Computed values

AM05 predicts that BaAl2SnO6 (P4/mmm) has a mean density of states in a window of roughly ±0.2 eV centred on E_F of 0.225 states/eV per atom. N12-SX gives Li2PbGeS3Se (Cc) (remark: doubtful: it includes the strain energy of another functional's geometry) a ΔE relative to the Cm ordered structure (50% unlike pairs) of 0.360 meV/atom. DFT (r2SCAN) predicts that GdKSe2 (R-3m) has a compression modulus of 41 GPa. DFT-LDA predicts that FeGa2Al6 (P-62m) (120° spin-spiral state) (remark: doubtful: it includes the strain energy of another functional's geometry) has a total energy with respect to the ferromagnetically initialised state of -1.679 meV per Fe atom. DFT (r2SCAN) gives C14 TaCo2 (P63/mmc) (+4.5% uniaxial strain along [11-20], other dimensions held) a ⟨d_NN⟩ of 2.499 Å, a d_min(Co–first shell) of 2.371 Å and a longest Co–X distance (X = first-shell neighbor) of 2.464 Å. WC gives Ni3Au2Zn3 (P-4m2) (-0.75% uniaxial deformation along [001]) a mean density of states in a window of roughly ±0.2 eV centred on E_F of 0.397 states/eV per atom. DFT (r2SCAN) gives PdAgZnGa (F-43m) a compression modulus of 131 GPa. DFT (r2SCAN) predicts that Ba3GeS4 (P4/mmm) (same cell size and shape as Ba3SnS4) has a ⟨d_NN⟩ of 2.991 Å and an average of the 6 shortest interatomic distances from the Ge site of 3.065 Å. DFT (PBEsol) gives NaBiS2 (R3m) a compression modulus of 43 GPa. DFT (r2SCAN) predicts that BaTiS3 (Pm-3m) has a Poisson's ratio from the Hill-averaged bulk and shear moduli of 0.274, a polycrystalline longitudinal sound velocity of 5.734 km s⁻¹, a polycrystalline shear wave velocity of 3.200 km s⁻¹ and a Debye temperature Θ_D from the average sound velocity of 376.3 K. hybrid DFT (HSE06) predicts that Mg2RhAl3 (R-3m) (remark: without LO-TO splitting) has a highest Γ-point phonon frequency of 467 1/cm. DFT (PBEsol) predicts that Cd5ZnS2Te4 (Cm) (+3% equibiaxial strain in (001)) has a harmonic mean of the directional hole effective masses of 0.407 m₀ and a mean in-plane stress σ_∥ (positive = tensile) of 2.312 GPa.